Calculated properties

At the transition-state theory on RPBE with PBEsol's prefactor level, a single Rh adatom on the Rh_0.75In_0.25 surface alloy on Rh(111) (alloyed in the top layer only) (remark: not checked against measurements; the added element's arrangement is assumed) shows a rate per path of hopping in the easiest direction (25 °C) of 280 s⁻¹, a rate per path of hopping in the easiest direction (100 °C) of 25000 s⁻¹, a rate per path of hopping in the easiest direction (250 °C) of 4.2e+06 s⁻¹ and a rate per path of hopping in the easiest direction (400 °C) of 7.1e+07 s⁻¹.
At the transition-state theory on PBEsol with r2SCAN+rVV10's prefactor level, an isolated Co adatom on one Au layer pseudomorphic with Ru(0001) (remark: not checked against measurements; the added element's arrangement is assumed; only a scale, as the barrier is under 3 kT) shows a rate per path of hopping in the easiest direction (250 °C) of 2.5e+11 s⁻¹ and a rate per path of hopping in the easiest direction (400 °C) of 4.2e+11 s⁻¹.
According to transition-state theory on RPBE with r2SCAN+rVV10's prefactor, an individual Si atom on the (110) surface of Mo (remark: the same calculation in r2SCAN+rVV10 missed its lab check on barriers) has a rate per path of hopping in the easiest direction (25 °C) of 8.1 s⁻¹, a rate per path of hopping in the easiest direction (100 °C) of 1900 s⁻¹, a rate per path of hopping in the easiest direction (250 °C) of 940000 s⁻¹ and a rate per path of hopping in the easiest direction (400 °C) of 2.9e+07 s⁻¹.
At the transition-state theory on HSE06//r2SCAN+rVV10 with r2SCAN+rVV10's prefactor level, an isolated Rh atom on F–Si(111) with one F bonded to every outermost Si atom (remark: the same calculation in r2SCAN+rVV10 missed its lab check on barriers; it lies within the top layers, so is no ordinary adatom; may depend on the cell and k-mesh; an idealized termination) shows a rate per path of hopping in the easiest direction (25 °C) of 1.2e-16 s⁻¹, a rate per path of hopping in the easiest direction (100 °C) of 4.7e-11 s⁻¹, a rate per path of hopping in the easiest direction (250 °C) of 0.00011 s⁻¹ and a rate per path of hopping in the easiest direction (400 °C) of 0.39 s⁻¹.
At the transition-state theory on r2SCAN+rVV10 with PBEsol's prefactor level, a lone Cu atom adsorbed on Ti(0001) with both in-plane lattice constants expanded by 1.5% (remark: not checked against measurements; only a scale, as the barrier is under 3 kT) shows a rate per path of hopping in the easiest direction (25 °C) of 3.1e+11 s⁻¹, a rate per path of hopping in the easiest direction (100 °C) of 4.5e+11 s⁻¹, a rate per path of hopping in the easiest direction (250 °C) of 6.9e+11 s⁻¹ and a rate per path of hopping in the easiest direction (400 °C) of 8.8e+11 s⁻¹.
At the transition-state theory on RPBE with r2SCAN+rVV10's prefactor level, an individual Cu adatom on Cu(111) with a 25% monolayer coverage of I (remark: not checked against measurements; the added element's arrangement is assumed) shows a rate per path of hopping in the easiest direction (25 °C) of 1.8e+10 s⁻¹ and a rate per path of hopping in the easiest direction (100 °C) of 4.6e+10 s⁻¹.
At the transition-state theory on r2SCAN+rVV10 level, a single W adatom on bare NiSi(010), in the setting Pnma, whose b is the shortest axis (remark: this method missed its lab check on barriers; the thin slab distorts; the surface is metastable, as it has a lower form) shows a rate per path of hopping in the easiest direction (25 °C) of 1.4e-28 s⁻¹, a rate per path of hopping in the easiest direction (100 °C) of 2.1e-20 s⁻¹, a rate per path of hopping in the easiest direction (250 °C) of 4.3e-11 s⁻¹ and a rate per path of hopping in the easiest direction (400 °C) of 6.2e-06 s⁻¹.
At the transition-state theory on PBEsol with r2SCAN+rVV10's prefactor level, an isolated W adatom on Ta(110) whose top layer contains Al at a fraction of 1/4 (remark: not checked against measurements; the added element's arrangement is assumed) shows a rate per path of hopping in the easiest direction (25 °C) of 3.2e-13 s⁻¹, a rate per path of hopping in the easiest direction (100 °C) of 3.5e-08 s⁻¹, a rate per path of hopping in the easiest direction (250 °C) of 0.020 s⁻¹ and a rate per path of hopping in the easiest direction (400 °C) of 30 s⁻¹.
At the transition-state theory on RPBE with r2SCAN+rVV10's prefactor level, a single B adatom on Ir(111) (remark: the same calculation in r2SCAN+rVV10 missed its lab check on barriers) shows a rate per path of hopping in the easiest direction (25 °C) of 2000 s⁻¹, a rate per path of hopping in the easiest direction (100 °C) of 180000 s⁻¹, a rate per path of hopping in the easiest direction (250 °C) of 3e+07 s⁻¹ and a rate per path of hopping in the easiest direction (400 °C) of 5.2e+08 s⁻¹.
According to transition-state theory on r2SCAN+rVV10, an individual Ag atom on the (111) surface of Pt (remark: this method missed its lab check on barriers; the program warned about an electronic state; only a scale, as the barrier is under 3 kT) has a rate per path of hopping in the easiest direction (250 °C) of 9.5e+10 s⁻¹ and a rate per path of hopping in the easiest direction (400 °C) of 1.8e+11 s⁻¹.
According to transition-state theory on RPBE, an isolated Mo adatom on Co(0001) whose top layer contains Ta at a fraction of 1/4 (remark: not checked against measurements; the added element's arrangement is assumed) has a rate per path of hopping in the easiest direction (25 °C) of 7.9e-08 s⁻¹, a rate per path of hopping in the easiest direction (100 °C) of 0.00080 s⁻¹, a rate per path of hopping in the easiest direction (250 °C) of 29 s⁻¹ and a rate per path of hopping in the easiest direction (400 °C) of 10000 s⁻¹.
At the transition-state theory on rev-vdW-DF2 level, a single N adatom on graphene (remark: the same calculation in r2SCAN+rVV10 missed its lab check on barriers; the prefactor is assumed, and may be tenfold off) shows a rate per path of hopping in the easiest direction (25 °C) of 0.015 s⁻¹, a rate per path of hopping in the easiest direction (100 °C) of 16 s⁻¹, a rate per path of hopping in the easiest direction (250 °C) of 51000 s⁻¹ and a rate per path of hopping in the easiest direction (400 °C) of 4.7e+06 s⁻¹.
According to transition-state theory on RPBE with r2SCAN+rVV10's prefactor, a single Mg adatom on Mg(0001) (remark: the same calculation in r2SCAN+rVV10 missed its lab check on barriers; only a scale, as the barrier is under 3 kT) has a rate per path of hopping in the easiest direction (25 °C) of 1.2e+12 s⁻¹, a rate per path of hopping in the easiest direction (100 °C) of 1.4e+12 s⁻¹, a rate per path of hopping in the easiest direction (250 °C) of 1.6e+12 s⁻¹ and a rate per path of hopping in the easiest direction (400 °C) of 1.7e+12 s⁻¹.
At the transition-state theory on PBEsol with r2SCAN+rVV10's prefactor level, a single Ni adatom on monolayer WSe2 (remark: the same calculation in r2SCAN+rVV10 missed its lab check on barriers) shows a rate per path of hopping in the easiest direction (25 °C) of 1.6e-05 s⁻¹, a rate per path of hopping in the easiest direction (100 °C) of 0.055 s⁻¹, a rate per path of hopping in the easiest direction (250 °C) of 580 s⁻¹ and a rate per path of hopping in the easiest direction (400 °C) of 99000 s⁻¹.
According to transition-state theory on PBEsol, W/W(211), single adatom (remark: the same calculation in r2SCAN+rVV10 missed its lab check on barriers) has a rate per path of hopping in the easiest direction (25 °C) of 0.019 s⁻¹, a rate per path of hopping in the easiest direction (100 °C) of 12 s⁻¹, a rate per path of hopping in the easiest direction (250 °C) of 20000 s⁻¹ and a rate per path of hopping in the easiest direction (400 °C) of 1.2e+06 s⁻¹.
According to transition-state theory on HSE06//r2SCAN+rVV10 with r2SCAN+rVV10's prefactor, a single adatom of Co on a one-layer-thick MoTe$_2$ sheet (remark: the same calculation in r2SCAN+rVV10 missed its lab check on barriers; the adatom is metastable, as it's lower once it enters or rearranges the surface; assumes that the spin changes freely along the path; only a scale, as the barrier is under 3 kT) has a rate per path of hopping in the easiest direction (250 °C) of 1.8e+12 s⁻¹ and a rate per path of hopping in the easiest direction (400 °C) of 2.9e+12 s⁻¹.
At the transition-state theory on r2SCAN+rVV10 with RPBE's prefactor level, an individual O atom on the (111) surface of Ni (remark: this method missed its lab check on barriers) shows a rate per path of hopping in the easiest direction (25 °C) of 370 s⁻¹, a rate per path of hopping in the easiest direction (100 °C) of 45000 s⁻¹, a rate per path of hopping in the easiest direction (250 °C) of 1.1e+07 s⁻¹ and a rate per path of hopping in the easiest direction (400 °C) of 2.2e+08 s⁻¹.
According to transition-state theory on rev-vdW-DF2 with r2SCAN+rVV10's prefactor, one copper atom adsorbed on a 1T-phase SnS$_2$ monolayer (remark: the same calculation in r2SCAN+rVV10 missed its lab check on barriers) has a rate per path of hopping in the easiest direction (25 °C) of 3100 s⁻¹, a rate per path of hopping in the easiest direction (100 °C) of 240000 s⁻¹, a rate per path of hopping in the easiest direction (250 °C) of 3.3e+07 s⁻¹ and a rate per path of hopping in the easiest direction (400 °C) of 5.2e+08 s⁻¹.
At the transition-state theory on HSE06//r2SCAN+rVV10 with r2SCAN+rVV10's prefactor level, a single Co adatom on monolayer WS2 (remark: the same calculation in r2SCAN+rVV10 missed its lab check on barriers) shows a rate per path of hopping in the easiest direction (25 °C) of 6.1 s⁻¹, a rate per path of hopping in the easiest direction (100 °C) of 1500 s⁻¹, a rate per path of hopping in the easiest direction (250 °C) of 800000 s⁻¹ and a rate per path of hopping in the easiest direction (400 °C) of 2.6e+07 s⁻¹.
At the transition-state theory on PBEsol with r2SCAN+rVV10's prefactor level, an individual Au atom on the (111) surface of Al (remark: the same calculation in r2SCAN+rVV10 missed its lab check on barriers; only a scale, as the barrier is under 3 kT) shows a rate per path of hopping in the easiest direction (250 °C) of 1.5e+11 s⁻¹ and a rate per path of hopping in the easiest direction (400 °C) of 2.5e+11 s⁻¹.
At the transition-state theory on PBEsol with r2SCAN+rVV10's prefactor level, a single Ru adatom on bare β-Si3N4(0001) (remark: the same calculation in r2SCAN+rVV10 missed its lab check on barriers; assumes that the spin changes freely along the path; the surface is metastable, as it has a lower form) shows a rate per path of hopping in the easiest direction (25 °C) of 5e-28 s⁻¹, a rate per path of hopping in the easiest direction (100 °C) of 5.2e-20 s⁻¹, a rate per path of hopping in the easiest direction (250 °C) of 7.2e-11 s⁻¹ and a rate per path of hopping in the easiest direction (400 °C) of 8.4e-06 s⁻¹.
At the transition-state theory on RPBE with rev-vdW-DF2's prefactor level, a single Fe adatom on bare Ti-terminated TiN(111) (remark: the same calculation in r2SCAN+rVV10 missed its lab check on barriers; functionals disagree on its spin; the slab's magnetism may be an artefact; only a scale, as the barrier is under 3 kT) shows a rate per path of hopping in the easiest direction (250 °C) of 1.2e+11 s⁻¹ and a rate per path of hopping in the easiest direction (400 °C) of 2.4e+11 s⁻¹.
At the transition-state theory on RPBE with rev-vdW-DF2's prefactor level, an adsorbed Sn monomer on clean θ-TaN(0001) (Ta-terminated) (remark: the same calculation in r2SCAN+rVV10 missed its lab check on barriers; only a scale, as the barrier is under 3 kT) shows a rate per path of hopping in the easiest direction (400 °C) of 1.3e+11 s⁻¹.